| compound | symmetry | theory | result |
|---|---|---|---|
| trigonal Ag4Mg2Sc3 | P-3m1 | DFT (r2SCAN) | colour CIELAB (L*) 76; colour CIELAB (a*) 5; colour CIELAB (b*) 3; colour CIELAB (C*) 6 |
| tetragonal Zn4MgSr2Ge3 | P-4m2 | DFT (r2SCAN) | unscreened plasma energy of free electrons 3.52 eV; least unscreened plasma energy over polarisations 1.53 eV; lowest plasmon 12.86 eV; sunlight absorbed by an opaque piece 48 %; daylight through a 10 nm film 21 %; width of hyperbolic range 0.52 eV |